Calculated properties

Within PBEsol + Boltzmann transport with a constant mean free path, Lu4Ru7Ge6 (Im-3m) (r2SCAN structure) (remark: not checked against measurements) is found to have a transverse Lorentz-force magnetoresistance Δρ/ρ (mean over three axes, B × MFP = 100 T nm) of 3.9 %, a transverse Lorentz-force magnetoresistance Δρ/ρ (mean over three axes, B × MFP = 1000 T nm) of 76 %, an orbital Δρ/ρ (B ∥ I, three-axis average, Bℓ = 100 T nm) of 2.2 % and an orbital Δρ/ρ (B ∥ I, three-axis average, Bℓ = 1000 T nm) of 21 %.

Within r2SCAN + Boltzmann transport with a constant mean free path, monoclinic Ba3 Li4 Sn8 (C2/m) (crystal structure from r²SCAN, cell edges b, c, a in order of increasing length) (remark: not checked against measurements) is found to have a transverse Lorentz-force magnetoresistance Δρ/ρ (mean over three axes, B × MFP = 100 T nm) of 2.5 %, a transverse Lorentz-force magnetoresistance Δρ/ρ (mean over three axes, B × MFP = 1000 T nm) of 88 %, an orbital Δρ/ρ (B ∥ I, three-axis average, Bℓ = 100 T nm) of 1.0 % and an orbital Δρ/ρ (B ∥ I, three-axis average, Bℓ = 1000 T nm) of 21 %.

Within r2SCAN + Boltzmann transport with a constant mean free path, ThMn12-type titanium beryllide (relaxed using the r2SCAN functional) (remark: not checked against measurements) is found to have a transverse Lorentz-force magnetoresistance Δρ/ρ (mean over three axes, B × MFP = 100 T nm) of 1.4 %, a transverse Lorentz-force magnetoresistance Δρ/ρ (mean over three axes, B × MFP = 1000 T nm) of 43 %, an orbital Δρ/ρ (B ∥ I, three-axis average, Bℓ = 100 T nm) of 0.99 % and an orbital Δρ/ρ (B ∥ I, three-axis average, Bℓ = 1000 T nm) of 28 %.

hexagonal Au1 Ga1 Zr1 (P-6m2) (relaxed using the r2SCAN functional) was studied in PBEsol + Boltzmann transport with a constant mean free path (remark: not checked against measurements), where its transverse Lorentz-force magnetoresistance Δρ/ρ (mean over three axes, B × MFP = 100 T nm) equals 0.68 %, its transverse Lorentz-force magnetoresistance Δρ/ρ (mean over three axes, B × MFP = 1000 T nm) equals 38 %, its orbital Δρ/ρ (B ∥ I, three-axis average, Bℓ = 100 T nm) equals 0.27 % and its orbital Δρ/ρ (B ∥ I, three-axis average, Bℓ = 1000 T nm) equals 11 %.

LiRh2Si2 (P4/mbm) (r2SCAN structure) was studied in PBEsol + Boltzmann transport with a constant mean free path (remark: not checked against measurements), where its transverse Lorentz-force magnetoresistance Δρ/ρ (mean over three axes, B × MFP = 100 T nm) equals 1.9 %, its transverse Lorentz-force magnetoresistance Δρ/ρ (mean over three axes, B × MFP = 1000 T nm) equals 41 %, its orbital Δρ/ρ (B ∥ I, three-axis average, Bℓ = 100 T nm) equals 0.99 % and its orbital Δρ/ρ (B ∥ I, three-axis average, Bℓ = 1000 T nm) equals 20 %.

Within LAK + Boltzmann transport with a constant mean free path, YZnGa (P63/mmc) (r2SCAN structure) (remark: not checked against measurements) is found to have a transverse Lorentz-force magnetoresistance Δρ/ρ (mean over three axes, B × MFP = 100 T nm) of 1.9 %, a transverse Lorentz-force magnetoresistance Δρ/ρ (mean over three axes, B × MFP = 1000 T nm) of 51 %, an orbital Δρ/ρ (B ∥ I, three-axis average, Bℓ = 100 T nm) of 0.63 % and an orbital Δρ/ρ (B ∥ I, three-axis average, Bℓ = 1000 T nm) of 11 %.

Within r2SCAN + SOC + Boltzmann transport with a constant mean free path, orthorhombic Ge3 Y1 (Cmcm) (r²SCAN geometry, c < a < b setting) (remark: not checked against measurements) is found to have a transverse Lorentz-force magnetoresistance Δρ/ρ (mean over three axes, B × MFP = 100 T nm) of 3.1 %, a transverse Lorentz-force magnetoresistance Δρ/ρ (mean over three axes, B × MFP = 1000 T nm) of 62 %, an orbital Δρ/ρ (B ∥ I, three-axis average, Bℓ = 100 T nm) of 1.6 % and an orbital Δρ/ρ (B ∥ I, three-axis average, Bℓ = 1000 T nm) of 29 %.

Within HSE06 + Boltzmann transport with a constant mean free path, Ti3AuH3 (Pm-3n) (r2SCAN structure) (remark: not checked against measurements) is found to have a transverse Lorentz-force magnetoresistance Δρ/ρ (mean over three axes, B × MFP = 100 T nm) of 1.2 %, a transverse Lorentz-force magnetoresistance Δρ/ρ (mean over three axes, B × MFP = 1000 T nm) of 53 %, an orbital Δρ/ρ (B ∥ I, three-axis average, Bℓ = 100 T nm) of 0.15 % and an orbital Δρ/ρ (B ∥ I, three-axis average, Bℓ = 1000 T nm) of 1.3 %.

orthorhombic La1 Ni1 Si2 (Cmcm) (r²SCAN geometry, c < a < b setting) was studied in r2SCAN + SOC + Boltzmann transport with a constant mean free path (remark: not checked against measurements), where its transverse Lorentz-force magnetoresistance Δρ/ρ (mean over three axes, B × MFP = 100 T nm) equals 2.0 %, its transverse Lorentz-force magnetoresistance Δρ/ρ (mean over three axes, B × MFP = 1000 T nm) equals 44 %, its orbital Δρ/ρ (B ∥ I, three-axis average, Bℓ = 100 T nm) equals 0.84 % and its orbital Δρ/ρ (B ∥ I, three-axis average, Bℓ = 1000 T nm) equals 16 %.

HfIrGe (Pnma) (r2SCAN structure, axes b < a < c) was studied in PBEsol + Boltzmann transport with a constant mean free path (remark: not checked against measurements), where its transverse Lorentz-force magnetoresistance Δρ/ρ (mean over three axes, B × MFP = 100 T nm) equals 1.0 %, its transverse Lorentz-force magnetoresistance Δρ/ρ (mean over three axes, B × MFP = 1000 T nm) equals 34 %, its orbital Δρ/ρ (B ∥ I, three-axis average, Bℓ = 100 T nm) equals 0.76 % and its orbital Δρ/ρ (B ∥ I, three-axis average, Bℓ = 1000 T nm) equals 19 %.

6R-CaSi2 (R-3m) (r2SCAN structure) was studied in HSE06 + Boltzmann transport with a constant mean free path (remark: not checked against measurements), where its transverse Lorentz-force magnetoresistance Δρ/ρ (mean over three axes, B × MFP = 100 T nm) equals 0.56 %, its transverse Lorentz-force magnetoresistance Δρ/ρ (mean over three axes, B × MFP = 1000 T nm) equals 31 %, its orbital Δρ/ρ (B ∥ I, three-axis average, Bℓ = 100 T nm) equals 0.12 % and its orbital Δρ/ρ (B ∥ I, three-axis average, Bℓ = 1000 T nm) equals 3.1 %.

orthorhombic Pt1 Sc2 (Pnma) (r2SCAN cell and atomic positions, with c > a > b) was studied in r2SCAN + SOC + Boltzmann transport with a constant mean free path (remark: not checked against measurements), where its transverse Lorentz-force magnetoresistance Δρ/ρ (mean over three axes, B × MFP = 100 T nm) equals 2.2 %, its transverse Lorentz-force magnetoresistance Δρ/ρ (mean over three axes, B × MFP = 1000 T nm) equals 61 %, its orbital Δρ/ρ (B ∥ I, three-axis average, Bℓ = 100 T nm) equals 0.65 % and its orbital Δρ/ρ (B ∥ I, three-axis average, Bℓ = 1000 T nm) equals 13 %.

ZrSn2 (Fddd) (r2SCAN structure, axes a < b < c) was studied in HSE06 + Boltzmann transport with a constant mean free path (remark: not checked against measurements), where its transverse Lorentz-force magnetoresistance Δρ/ρ (mean over three axes, B × MFP = 100 T nm) equals 1.0 %, its transverse Lorentz-force magnetoresistance Δρ/ρ (mean over three axes, B × MFP = 1000 T nm) equals 33 %, its orbital Δρ/ρ (B ∥ I, three-axis average, Bℓ = 100 T nm) equals 0.44 % and its orbital Δρ/ρ (B ∥ I, three-axis average, Bℓ = 1000 T nm) equals 13 %.

Within r2SCAN + Boltzmann transport with a constant mean free path, monoclinic As1 F6 Hg2 (C2/m) (r2SCAN-relaxed structure, a < c < b) (remark: not checked against measurements; without dispersion, so weakly bound layers or chains may lie too far apart) is found to have a transverse Lorentz-force magnetoresistance Δρ/ρ (mean over three axes, B × MFP = 100 T nm) of 0.22 %, a transverse Lorentz-force magnetoresistance Δρ/ρ (mean over three axes, B × MFP = 1000 T nm) of 22 %, an orbital Δρ/ρ (B ∥ I, three-axis average, Bℓ = 100 T nm) of 0.009 % and an orbital Δρ/ρ (B ∥ I, three-axis average, Bℓ = 1000 T nm) of 0.51 %.

orthorhombic Be1 Pd3 (Cmcm) (r2SCAN-relaxed structure, a < c < b) was studied in LAK + Boltzmann transport with a constant mean free path (remark: not checked against measurements), where its transverse Lorentz-force magnetoresistance Δρ/ρ (mean over three axes, B × MFP = 100 T nm) equals 1.6 %, its transverse Lorentz-force magnetoresistance Δρ/ρ (mean over three axes, B × MFP = 1000 T nm) equals 34 %, its orbital Δρ/ρ (B ∥ I, three-axis average, Bℓ = 100 T nm) equals 0.85 % and its orbital Δρ/ρ (B ∥ I, three-axis average, Bℓ = 1000 T nm) equals 16 %.

SrAu2Sn2 (P4/nmm) (r2SCAN structure) was studied in HSE06 + Boltzmann transport with a constant mean free path (remark: not checked against measurements), where its transverse Lorentz-force magnetoresistance Δρ/ρ (mean over three axes, B × MFP = 100 T nm) equals 3.1 %, its transverse Lorentz-force magnetoresistance Δρ/ρ (mean over three axes, B × MFP = 1000 T nm) equals 63 %, its orbital Δρ/ρ (B ∥ I, three-axis average, Bℓ = 100 T nm) equals 1.4 % and its orbital Δρ/ρ (B ∥ I, three-axis average, Bℓ = 1000 T nm) equals 20 %.

Within HSE06 + Boltzmann transport with a constant mean free path, tetragonal Ba5 Pb3 (I4/mcm) (relaxed using the r2SCAN functional) (remark: not checked against measurements; the structure isn't fully relaxed; its Fermi surface is small, so slight doping could change this greatly) is found to have a transverse Lorentz-force magnetoresistance Δρ/ρ (mean over three axes, B × MFP = 100 T nm) of 2.1 %, a transverse Lorentz-force magnetoresistance Δρ/ρ (mean over three axes, B × MFP = 1000 T nm) of 110 %, an orbital Δρ/ρ (B ∥ I, three-axis average, Bℓ = 100 T nm) of 0.14 % and an orbital Δρ/ρ (B ∥ I, three-axis average, Bℓ = 1000 T nm) of 1.9 %.

Within HSE06 + Boltzmann transport with a constant mean free path, RbC8 (Fddd) (r2SCAN structure, axes a < b < c) (remark: not checked against measurements) is found to have a transverse Lorentz-force magnetoresistance Δρ/ρ (mean over three axes, B × MFP = 100 T nm) of 1.4 %, a transverse Lorentz-force magnetoresistance Δρ/ρ (mean over three axes, B × MFP = 1000 T nm) of 49 %, an orbital Δρ/ρ (B ∥ I, three-axis average, Bℓ = 100 T nm) of 0.62 % and an orbital Δρ/ρ (B ∥ I, three-axis average, Bℓ = 1000 T nm) of 16 %.

orthorhombic B4 Os5 Sc2 (Pbam) (r²SCAN geometry, c < a < b setting) was studied in r2SCAN + Boltzmann transport with a constant mean free path (remark: not checked against measurements), where its transverse Lorentz-force magnetoresistance Δρ/ρ (mean over three axes, B × MFP = 100 T nm) equals 0.86 %, its transverse Lorentz-force magnetoresistance Δρ/ρ (mean over three axes, B × MFP = 1000 T nm) equals 44 %, its orbital Δρ/ρ (B ∥ I, three-axis average, Bℓ = 100 T nm) equals 0.26 % and its orbital Δρ/ρ (B ∥ I, three-axis average, Bℓ = 1000 T nm) equals 9.4 %.

Nb2CAs MAX phase (P63/mmc) (r2SCAN structure) was studied in LAK + Boltzmann transport with a constant mean free path (remark: not checked against measurements), where its transverse Lorentz-force magnetoresistance Δρ/ρ (mean over three axes, B × MFP = 100 T nm) equals 0.78 %, its transverse Lorentz-force magnetoresistance Δρ/ρ (mean over three axes, B × MFP = 1000 T nm) equals 26 %, its orbital Δρ/ρ (B ∥ I, three-axis average, Bℓ = 100 T nm) equals 0.49 % and its orbital Δρ/ρ (B ∥ I, three-axis average, Bℓ = 1000 T nm) equals 14 %.

tetragonal Ge2 La1 Pd2 (I4/mmm) (relaxed using the r2SCAN functional) was studied in r2SCAN + Boltzmann transport with a constant mean free path (remark: not checked against measurements), where its transverse Lorentz-force magnetoresistance Δρ/ρ (mean over three axes, B × MFP = 100 T nm) equals 0.72 %, its transverse Lorentz-force magnetoresistance Δρ/ρ (mean over three axes, B × MFP = 1000 T nm) equals 20 %, its orbital Δρ/ρ (B ∥ I, three-axis average, Bℓ = 100 T nm) equals 0.23 % and its orbital Δρ/ρ (B ∥ I, three-axis average, Bℓ = 1000 T nm) equals 7.8 %.

Ba2Pd (Pnma) (r2SCAN structure, axes b < a < c) was studied in LAK + Boltzmann transport with a constant mean free path (remark: not checked against measurements), where its transverse Lorentz-force magnetoresistance Δρ/ρ (mean over three axes, B × MFP = 100 T nm) equals 2.9 %, its transverse Lorentz-force magnetoresistance Δρ/ρ (mean over three axes, B × MFP = 1000 T nm) equals 64 %, its orbital Δρ/ρ (B ∥ I, three-axis average, Bℓ = 100 T nm) equals 1.3 % and its orbital Δρ/ρ (B ∥ I, three-axis average, Bℓ = 1000 T nm) equals 26 %.

Within r2SCAN + SOC + Boltzmann transport with a constant mean free path, Heusler Ni2NbAl (relaxed using the r2SCAN functional) (remark: not checked against measurements; the lattice has imaginary phonons at 295 K in one or more functionals) is found to have a transverse Lorentz-force magnetoresistance Δρ/ρ (mean over three axes, B × MFP = 100 T nm) of 0.62 %, a transverse Lorentz-force magnetoresistance Δρ/ρ (mean over three axes, B × MFP = 1000 T nm) of 36 %, an orbital Δρ/ρ (B ∥ I, three-axis average, Bℓ = 100 T nm) of 0.25 % and an orbital Δρ/ρ (B ∥ I, three-axis average, Bℓ = 1000 T nm) of 5.2 %.

Within HSE06 + Boltzmann transport with a constant mean free path, Ag (Fm-3m) (r2SCAN structure) (remark: not checked against measurements) is found to have a transverse Lorentz-force magnetoresistance Δρ/ρ (mean over three axes, B × MFP = 100 T nm) of 0.041 %, a transverse Lorentz-force magnetoresistance Δρ/ρ (mean over three axes, B × MFP = 1000 T nm) of 2.2 %, an orbital Δρ/ρ (B ∥ I, three-axis average, Bℓ = 100 T nm) of 0.082 % and an orbital Δρ/ρ (B ∥ I, three-axis average, Bℓ = 1000 T nm) of 4.3 %.

C15 TaBe2 (relaxed using the r2SCAN functional) was studied in PBEsol + Boltzmann transport with a constant mean free path (remark: not checked against measurements), where its transverse Lorentz-force magnetoresistance Δρ/ρ (mean over three axes, B × MFP = 100 T nm) equals 1.0 %, its transverse Lorentz-force magnetoresistance Δρ/ρ (mean over three axes, B × MFP = 1000 T nm) equals 39 %, its orbital Δρ/ρ (B ∥ I, three-axis average, Bℓ = 100 T nm) equals 0.47 % and its orbital Δρ/ρ (B ∥ I, three-axis average, Bℓ = 1000 T nm) equals 13 %.

Within r2SCAN + Boltzmann transport with a constant mean free path, orthorhombic Cd7 Sc1 (Cmcm) (r2SCAN-relaxed structure, a < c < b) (remark: not checked against measurements) is found to have a transverse Lorentz-force magnetoresistance Δρ/ρ (mean over three axes, B × MFP = 100 T nm) of 4.3 %, a transverse Lorentz-force magnetoresistance Δρ/ρ (mean over three axes, B × MFP = 1000 T nm) of 84 %, an orbital Δρ/ρ (B ∥ I, three-axis average, Bℓ = 100 T nm) of 2.3 % and an orbital Δρ/ρ (B ∥ I, three-axis average, Bℓ = 1000 T nm) of 35 %.

Within HSE06 + Boltzmann transport with a constant mean free path, orthorhombic Nb1 Ni3 (Pmmn) (r2SCAN-relaxed structure, a < c < b) (remark: not checked against measurements) is found to have a transverse Lorentz-force magnetoresistance Δρ/ρ (mean over three axes, B × MFP = 100 T nm) of 0.91 %, a transverse Lorentz-force magnetoresistance Δρ/ρ (mean over three axes, B × MFP = 1000 T nm) of 30 %, an orbital Δρ/ρ (B ∥ I, three-axis average, Bℓ = 100 T nm) of 0.43 % and an orbital Δρ/ρ (B ∥ I, three-axis average, Bℓ = 1000 T nm) of 9.8 %.

orthorhombic Pd1 Y1 Zn1 (Pnma) (r2SCAN cell and atomic positions, with c > a > b) was studied in r2SCAN + Boltzmann transport with a constant mean free path (remark: not checked against measurements), where its transverse Lorentz-force magnetoresistance Δρ/ρ (mean over three axes, B × MFP = 100 T nm) equals 2.0 %, its transverse Lorentz-force magnetoresistance Δρ/ρ (mean over three axes, B × MFP = 1000 T nm) equals 49 %, its orbital Δρ/ρ (B ∥ I, three-axis average, Bℓ = 100 T nm) equals 0.96 % and its orbital Δρ/ρ (B ∥ I, three-axis average, Bℓ = 1000 T nm) equals 18 %.

Within PBEsol + Boltzmann transport with a constant mean free path, ThCr2Si2-type LaIr2Si2 (relaxed using the r2SCAN functional) (remark: not checked against measurements) is found to have a transverse Lorentz-force magnetoresistance Δρ/ρ (mean over three axes, B × MFP = 100 T nm) of 0.48 %, a transverse Lorentz-force magnetoresistance Δρ/ρ (mean over three axes, B × MFP = 1000 T nm) of 20 %, an orbital Δρ/ρ (B ∥ I, three-axis average, Bℓ = 100 T nm) of 0.22 % and an orbital Δρ/ρ (B ∥ I, three-axis average, Bℓ = 1000 T nm) of 12 %.

Within r2SCAN + Boltzmann transport with a constant mean free path, cubic Bi2 Pt3 Se2 (I213) (relaxed using the r2SCAN functional) (remark: not checked against measurements) is found to have a transverse Lorentz-force magnetoresistance Δρ/ρ (mean over three axes, B × MFP = 100 T nm) of 1.2 %, a transverse Lorentz-force magnetoresistance Δρ/ρ (mean over three axes, B × MFP = 1000 T nm) of 56 %, an orbital Δρ/ρ (B ∥ I, three-axis average, Bℓ = 100 T nm) of 0.63 % and an orbital Δρ/ρ (B ∥ I, three-axis average, Bℓ = 1000 T nm) of 19 %.

orthorhombic P1 V1 Zr1 (Pnma) (r2SCAN cell and atomic positions, with c > a > b) was studied in r2SCAN + SOC + Boltzmann transport with a constant mean free path (remark: not checked against measurements), where its transverse Lorentz-force magnetoresistance Δρ/ρ (mean over three axes, B × MFP = 100 T nm) equals 4.1 %, its transverse Lorentz-force magnetoresistance Δρ/ρ (mean over three axes, B × MFP = 1000 T nm) equals 110 %, its orbital Δρ/ρ (B ∥ I, three-axis average, Bℓ = 100 T nm) equals 1.3 % and its orbital Δρ/ρ (B ∥ I, three-axis average, Bℓ = 1000 T nm) equals 24 %.

hexagonal Au1 Ga1 Mg1 (P-62m) (relaxed using the r2SCAN functional) was studied in r2SCAN + Boltzmann transport with a constant mean free path (remark: not checked against measurements), where its transverse Lorentz-force magnetoresistance Δρ/ρ (mean over three axes, B × MFP = 100 T nm) equals 2.4 %, its transverse Lorentz-force magnetoresistance Δρ/ρ (mean over three axes, B × MFP = 1000 T nm) equals 52 %, its orbital Δρ/ρ (B ∥ I, three-axis average, Bℓ = 100 T nm) equals 1.2 % and its orbital Δρ/ρ (B ∥ I, three-axis average, Bℓ = 1000 T nm) equals 17 %.